Computed values

Zn8AgSe9 (R3m), far pair; HSE06; calculated widest DOS gap near the Fermi level E_F: 2.115 eV; calculated energy gap between occupied and unoccupied states: 0.000 eV